Task: estimate the r²SCAN result for LiP₂PdSr (space group I4̄m2).
Answer: reflectance (450 nm) 32 %, reflectance (550 nm) 33 %, reflectance (633 nm) 30 % and reflectance (650 nm) 29 %

Q: What does r²SCAN+SOC give for BaCeO₈P₂ (space group C2)?
A: The r2SCAN gap with the coupling is 1.53 eV.

Q: What does r²SCAN give for SnP3 (space group R-3m)?
A: The field gradient Vzz (Sn) is -0.60 ×10²¹ V/m², the field gradient's asymmetry (Sn) is 0.00, the field gradient Vzz (P) is 4.18 ×10²¹ V/m² and the field gradient's asymmetry (P) is 0.55.

Q: What does r²SCAN give for Ir₅Nb₆Ru (space group C2/m)?
A: The formation energy is -0.5 eV per atom.